Formula & Space group & System & measured & Functional & Remark & Result \\
\hline
tetragonal Sc3Si2 & P4/mbm & substitutional nickel on the silicon site, 1 of 12 replaced & - & r2SCAN meta-GGA & - & lattice constant a 7.008 Å; lattice constant c 3.920 Å; mean distance from the doped site to its nearest neighbour 2.347 Å; change in volume per atom -0.696 % \\
(010) orthorhombic YWN3 surface & Ama2 & 7.2-Å-thick slab & - & vdW-DF-C09 & - & electron affinity 2.89 eV \\
cubic KNaLiRhH6 & F-43m & - & - & GGA-PBEsol & - & mean electronic relative permittivity 4.146; long-wavelength refractive index (mean over directions) 2.036; birefringence (extraordinary less ordinary index) 0.000 \\
rhombohedral CaMgSc2Zn4 & R-3m & - & - & r2SCAN meta-GGA & - & volume 19.3 Å³/atom \\
(010) orthorhombic Ni5In3Sn2 surface & Cmcm & 12.7-Å-thick slab & - & HSE06 hybrid DFT & doubtful: it includes the strain energy of another functional's geometry & surface energy 1.32 J/m2 \\
hexagonal CaC12 & P6/mmm & isolated sheet, number of layers: 2 & - & rev-vdW-DF2 & - & work function 3.76 eV \\
orthorhombic La2Pt4Al3Si & C222 & substitutional gallium on the platinum site (site 3 of 3), 1 of 12 replaced & - & r2SCAN+D3(BJ) & doubtful: it includes the strain energy of another functional's geometry & substitution energy 1.58 eV \\
GeSi2 & I41/amd & (110) surface, 5.5 Å film, hydrogen-capped & - & r2SCAN meta-GGA & doubtful: the cells may differ in a second way, such as a distortion that only some of them made, so their differences needn't come from the stated change & electron affinity 3.28 eV \\
orthorhombic La4RuIr & Cmmm & - & - & r2SCAN+SOC & - & energy of formation -0.47 eV/atom \\
tetragonal Sc2MoO6 & P4_2/mnm & - & - & HSE06 hybrid DFT & - & energy of formation -2.90 eV/atom \\
NbRh8 & I4/mmm & - & - & HISS & - & density of states within about 0.2 eV of the Fermi level 0.604 states/eV per atom \\
monoclinic Sr2Bi2O5 & P2_1/c & neutral bismuth-site vacancy, 36 atoms per supercell, pure elements as reference & - & r2SCAN meta-GGA & - & defect formation energy 5.21 eV \\
(010) monoclinic ZnBi2O4 surface & C2/m & 8.5-Å-thick slab & - & HSE12s+SOC & - & calculated smallest direct gap 3.245 eV \\
(100) monoclinic SrV3O8 surface & C2/m & 4.3-Å-thick slab & - & r2SCAN meta-GGA & - & ionization energy 6.02 eV \\
tetragonal MgBi2O6 & P4_2/mnm & - & band gap 1.8 eV (approximate, n-type conducting) & GW (G0W0 from r2SCAN) & - & calculated band gap 1.05 eV \\
(100) orthorhombic ScAu3 surface & Pmmn & 7.2-Å-thick slab & - & PET-OMat-S (machine-learned potential) & - & surface energy 0.96 J/m2 \\